At the TASK level, TlInCdGeTe$_{4}$ in I222 shows a directionally averaged hole effective mass (harmonic mean) of 0.522 m0.

At the HSE03 level, TiMnIrRu in P$\bar{4}$3m shows a net magnetization of 1.09 μ_B/atom.

Experiment gives V3Sn (cubic, Pm-3n) a formation enthalpy of -66.9 kJ/mol (298 K). According to LDA, D019 V$_{3}$Sn has a ΔH$_{f}$ of -0.05 eV atom⁻¹.

According to PBEsol, ordered Ta$_{1.5}$Nb$_{1.5}$W$_{2}$Mo$_{2}$ in Amm2 (Amm2 ordering, 50% unlike pairs) has a density of states within about 0.4 eV of the Fermi energy of 0.621 states/eV per atom and a relative energy E$_{rel}$ (reference: Cmmm ordering) of 0.581 meV atom⁻¹.

According to r2SCAN+D3(BJ), C$_{14}$H$_{16}$N$_{2}$Te$_{6}$ in P$\bar{1}$ (under 4 GPa pressure) has a volume per atom of 11.3 Å3/atom.

According to mBEEF, inverse Heusler Ti2FeGa in F-43m has a volume per atom of 13.8 Å3/atom.

According to PET-MAD-S 1.6 (machine-learned potential), TaNbAsBi in Cm (remark: without LO-TO splitting) has a highest Γ-point phonon frequency of 266 cm⁻¹.

At the r²SCAN level, C$_{14}$H$_{10}$Br$_{2}$ in P2$_{1}$/c shows an electron effective mass m* of 2.73 m0.